When MnCoSi₂ [P2₁] is calculated with r2SCAN meta-GGA, the incompressibility is 206 GPa.
When Li₃CaLuSiN₄ [P2₁/m] is calculated with r2SCAN meta-GGA, the volume per atom is 10.8 Å3/atom.
When hexagonal Ge2Sb2Te5 [P-3m1] is calculated with r2SCAN+rVV10, the magnetic moment is 0.00 μ_B/atom.
When KNaGa2Ti4O12 [P-1] is calculated with r2SCAN+rVV10, the incompressibility is 86 GPa.
We ran r2SCAN+U on LiMg14Ni4TcO20 [P2/m] and found that its magnetic moment is 0.03 μ_B/atom.
When TiAgB [P3̄m1] is calculated with r2SCAN meta-GGA, the ρ_calc is 7.02 g cm⁻³, the E_hull (compound itself excluded from the hull) is 77 meV per atom, the energy of cohesion is 5.10 eV/atom and the DOS at the Fermi level is 0.44 per eV per atom.
We ran r2SCAN meta-GGA on the (101̄4) surface of BaThS₂ [R3̄m] and found that its WF is 1.83 eV.
When Li₂WO₄ (lithium tungsten oxide) [I4₁/amd] is calculated with r2SCAN meta-GGA, the self-trapping energy E_ST for electrons is 0.87 eV, the energy of the self-trapped electron level below the conduction band edge is 2.05 eV and the E_CBM − E_level for an electron self-trapped on tungsten is 2.05 eV.
When Ca2Ir2Al [Immm] is calculated with r2SCAN meta-GGA, the magnetic moment is 0.00 μ_B/atom.
When TlTa₆S₄ [P2₁/c] is calculated with r2SCAN meta-GGA, the calculated energy band gap is 0.00 eV.
We ran r2SCAN meta-GGA on ReAs₂ [P6₃/mmc] and found that its volume per atom is 17.7 Å3/atom.
When Sr₂La₂Sc₂O₇S [Cmmm] is calculated with r2SCAN meta-GGA, the magnetic moment is 0.00 μ_B/atom.
When Cs₂Sc₁₅In₁₅Te₃₂ [R3̄m] is calculated with r2SCAN+rVV10, the ΔH_f is -0.97 eV/atom.
We ran r2SCAN meta-GGA on the neutral Cd vacancy (VCd) in RbCdAs [P6₃/mmc] (Cd-rich) and found that its defect formation energy is 2.05 eV.
When the (112) surface of LaRh₂P₂ [P4/nmm] is calculated with r2SCAN meta-GGA, the surface formation energy is 1.07 J/m2.
We ran r2SCAN meta-GGA on Ba4Zr4O11 [P4/mmm] and found that its magnetic moment is 0.00 μ_B/atom.
We ran r2SCAN meta-GGA on Si₅O₄N₄ [Pmn2₁] and found that its volume per atom is 13.3 Å3/atom.
When the (022̄1) surface of In₂Se (indium(I) selenide) [P3̄m1] is calculated with r2SCAN+rVV10, the WF is 3.76 eV.
We ran HSE06 hybrid DFT on LiMgSbO₄ [P4₁22] and found that its calculated energy band gap is 4.60 eV.
We ran r2SCAN meta-GGA on Cs2Hf9N12 [C2/m] and found that its incompressibility is 129 GPa.
When ScNi₄Zn [F4̄3m] is calculated with r2SCAN, from the Fermi surface, the direction-averaged plasma frequency is 4.02 eV.
When GeTe₃ [P3̄m1] is calculated with r2SCAN+rVV10, the volume per atom is 28.5 Å3/atom.
We ran r2SCAN meta-GGA on Zn5Ga16Si3As24 [P2] and found that its ΔH_f is -0.37 eV/atom.
When NaLiGd₂Si₄N₈ [Pca2₁] is calculated with HSE06 hybrid DFT, the calculated energy band gap is 4.56 eV.